Calculated properties

r2SCAN gives HfZrO₂F₄ (Imm2, No. 44) a net spin moment of 0.00 μB per atom.